DFT results

Crystal	Case	Method	Remark	Log10 of the equilibrium fractional coverage by the intact molecule, ignoring reactions (250 °C)
amorphous SiO₂ with 4.1 OH/nm²	HfCl4 adsorbed on a full inhibitor layer of (3-aminopropyl)triethoxysilane (bound by APTES + H* → SiC7H18NO2* + C2H6O; 1.4 per nm²), 1.45 nm² cell, gas at 10 Pa	transition-state theory on r²SCAN+rVV10	not checked against measurements; one patch of a glass that a learned potential made; the slab has a lower form; with estimated vibrations	-5.4